Within LDA, monoclinic AgCuCr2Se4 (Cm, no. 8) is found to have a net magnetic moment μ of 0.75 Bohr magnetons per atom.
tetradymite-type Sb2SeTe2 (R-3m) (+1.5% biaxial strain in the (0001) plane, other dimensions held) was studied in LDA, where its lowest zone-center optical phonon frequency (negative if imaginary) equals 51.45 cm⁻¹.
tetragonal YGaN2 (P-4m2, no. 115) (+1.5% strain applied along the [001] axis) was studied in PBE, where its average lateral strain equals -0.584 %.
zinc-blende LiCl was studied in vdW-DF, where its energy relative to the I4/mmm phase equals -62.54 meV per atom.